r2SCAN+U gives lithium iron rhodium oxide (Li3FeRhO5) [P-1] a net moment of 0.00 μB per atom.
r²SCAN gives GdNiAl intermetallic [P-62m] a net moment of 2.45 μB per atom.
r²SCAN gives Rb3Se2O8 [C2] a net moment of 0.08 μB per atom.
r²SCAN gives lanthanum cobalt gold nitride (La2CoAuN) [P4/mmm] a net moment of 0.00 μB per atom.